Simulation summary

ωB97X-D3(BJ) run on an intermediate of the gas-phase ligand exchange ScCp3 + AlCl3 → ScCp2Cl + AlCpCl2, singlet, with both the old and the new bonds finished: interatomic distance R(Sc-C) for the bond cleaved during the reaction = 2.59 Å, Mayer bond order of the reaction's scissile Sc–C bond = 0.45, interatomic distance R(Al-Cl) for the bond cleaved during the reaction = 2.22 Å, Mayer bond order of the reaction's scissile Al–Cl bond = 0.76, Sc-Cl internuclear distance for the bond formed in going from reactants to products = 2.57 Å, Sc-Cl MBO (bond formed on reaction) = 0.54
ωB97X-D3(BJ) run on transition state of the gas-phase protolysis Sc(Me-amd)Cp2 + HI → Sc(Me-amd)CpI + CpH, singlet path; Me-amd: N,N'-dimethylacetamidinate finished: length of the breaking Sc–C bond = 2.54 Å, MBO of the breaking Sc–C bond = 1.38, length of the breaking H–I bond = 1.82 Å, MBO of the breaking H–I bond = 0.58, Sc···I separation in the nascent bond = 3.37 Å, Mayer bond order of the forming Sc-I bond = 0.32